Simulation summary

When SrCu2Ag3 [R3m, #160] is calculated with DFT (PBEsol) (remark: doubtful: the cell and its end members may not have kept one structure), the formation energy referenced to the F-43m phases of SrAg5 and SrCu5 is 86.90 meV/atom.